{"formula": "Al5PAs4", "sg": "I-4", "xc": "MACE-MPA-0 (machine-learned potential)", "average volume per atom [Å³/atom]": 23}
{"formula": "InB5P2Sb4", "sg": "P3m1, No. 156", "xc": "DFT-r2SCAN", "ρ_calc [g cm⁻³]": 5.454, "⟨d_NN⟩ [angstrom]": 2.173, "lattice parameter along the a axis [angstrom]": 3.704, "c [angstrom]": 18.40, "mean radius of the first coordination shell around the phosphorus site [angstrom]": 2.110}